Simulation summary

According to DFT (r2SCAN), spinel lithium zinc chloride has a mean on site force constant (Li) of 25 N/m, a mean on site force constant (Zn) of 116 N/m and a mean on site force constant (Cl) of 69 N/m.